DFT (r2SCAN) run on Ti4SnC2P (space group P-6m2), Sc substituting for Ti (site 2 of 2), 1 in 16 finished: lattice constant a = 3.191 Å, lattice constant c = 12.64 Å, mean distance from the doped site to its 3 nearest neighbours = 2.247 Å, change in volume per atom = 1.322 %